GeSiN₂O (Cm), (010) surface, 4.5 Å film by HSEsol -> calculated direct band gap 2.091 eV
WN (P63/mmc) by GGA-PBEsol -> DOS near EF (about ±0.4 eV) 0.406 states/eV per atom
Mo2S3Te (P21/m), sheet, 1 layer by PBE+D3(BJ) -> ⟨dNN⟩ 2.451 Å, thickness t measured between outermost atomic centres 3.506 Å, length of lattice vector a 3.236 Å, lattice parameter b 5.566 Å
K₃BiO₃ (P2₁3), Pb_Bi, 1 in 4 by MACE-MPA-0 (machine-learned potential) -> substitution energy 0.96 eV
Mo₂S₃Se (P2/m), two-dimensional crystal, 1 layer by MACE-MPA-0+D3(BJ) (machine-learned potential) -> cleavage energy Ecl 0.54 J/m^2
BiSb3SeTe5 (Cm), sheet, 3 layers by PBE+D3(BJ) -> cleavage energy Ecl 0.45 J/m^2
HfTa₂NbC₄ (C2/m), Vac_C (q = 0) (next to 1 Hf, 2 Nb and 3 Ta), 32-atom cell by r²SCAN -> DOS near EF (about ±0.4 eV) 0.300 states/eV per atom
LiCl, (110) thin film, about 7 Å thick, with Cu for the outermost Li by GGA-PBEsol -> ionization potential (IP) 5.45 eV
WMoTeSe₃ (P1), As_Se (site 3 of 6), 1 in 12 by r²SCAN+rVV10 -> substitution energy 1.49 eV
Mg₃HgS₃Se (Pm), Vac_Se (q = 0), 32-atom cell, from the pure elements by GGA-PBEsol -> formation energy E_f 1.49 eV
TiNbN₂ (I4₁/amd), (001) surface, 4.3 Å film by GGA-PBE -> WF 2.89 eV
Ta3GeSi5 (C2), (001) surface, 6.6 Å film by GGA-PBE -> DOS near EF (about ±0.2 eV) 0.772 states/eV per atom